Calculated properties

Q: What does r2SCAN meta-GGA give for the (01-12) surface of Ga2Ti5N3 (R-3m)?
A: The work function is 3.68 eV.

Task: estimate the r2SCAN meta-GGA result for Y3MoO6(0001) surface (R-3).
Answer: surface energy 1.36 J/m2

Task: estimate the r2SCAN meta-GGA result for Fe3Co3Ge2 (Pmmm).
Answer: largest atomic moment 2.97 μB, magnetisation 1.44 T, size of the spin polarisation at Fermi level 19 % and lead of parallel spins over the best other order 92 meV per magnetic atom

Q: What does optB86b-vdW give for LaTe3 (Cmcm)?
A: The volume is 32.0 Å³/atom.